DFT results

HfZrO4 (Pc), C on O's site next to N on O's site, polar orthorhombic phase, Hf and Zr in alternate (001) planes, charge 0, spin 1/2, on the O site with 2 Hf and 2 Zr at a mean 2.19 Å and the O site with 2 Hf and 2 Zr at a mean 2.19 Å, about C1 symmetry
functional: PBEsol on HSE06 geometries
total net spin on carbon atoms: 0.48 electrons
total net spin on hafnium atoms: 0.17 electrons
total net spin on nitrogen atoms: 0.17 electrons
total net spin on oxygen atoms: 0.17 electrons
total net spin on zirconium atoms: 0.03 electrons

4H-SiC (P63mc), Cl on C's site next to Sc on Si's site, 4H polytype, charge +1, spin 1/2, on the quasi-cubic site of C and the quasi-cubic site of Si, about Cs symmetry
functional: PBEsol on HSE06 geometries
total net spin on carbon atoms: 0.27 electrons
total net spin on chlorine atoms: 0.02 electrons
total net spin on scandium atoms: 0.00 electrons
total net spin on silicon atoms: 0.70 electrons

cubic C (Fd$\bar{3}$m, cubic), $\mathrm{Mg_{C}}$-$\mathrm{O_{C}}$ associate, q = +2, S = 1, approx. C3v
functional: HSE06
total net spin on carbon atoms: 1.87 electrons
total net spin on magnesium atoms: 0.13 electrons
total net spin on oxygen atoms: 0.00 electrons

alpha-quartz SiO$_{2}$ (P3$_{2}$21, trigonal), $\mathrm{C_{O}}$-$\mathrm{Cu_{i}}$ associate, charge state +2, total spin 1/2, approximate point group C1
functional: DD-PBE0 on HSE06 geometries
remark: may be spin-contaminated
total net spin on carbon atoms: 1.45 electrons
total net spin on copper atoms: -0.60 electrons
total net spin on oxygen atoms: 0.10 electrons
total net spin on silicon atoms: 0.05 electrons

monoclinic ZrO$_{2}$, $\mathrm{C_{O}}$-$\mathrm{Ga_{Zr}}$ associate, charge state +2, total spin 1/2, O site with CN = 3 (avg. O–Zr 2.09 Å), point group ≈ C1
functional: DD-PBE0 on HSE06 geometries
total net spin on carbon atoms: 0.47 electrons
total net spin on gallium atoms: 0.03 electrons
total net spin on oxygen atoms: 0.29 electrons
total net spin on zirconium atoms: 0.20 electrons

polar orthorhombic HfO$_{2}$ (Pca2$_{1}$, orthorhombic), $\mathrm{C_{O}}$-$\mathrm{V_{O}}$ associate, +1 charge state, spin-1/2, at O sites with 4 and 4 Hf neighbors at average distances of 2.18 and 2.18 Å respectively, near-C1 symmetry
functional: DD-PBE0 on HSE06 geometries
remark: this charge is never the stable one; the electron may be partly the host's own
total net spin on carbon atoms: 0.69 electrons
total net spin on hafnium atoms: 0.11 electrons
total net spin on oxygen atoms: 0.20 electrons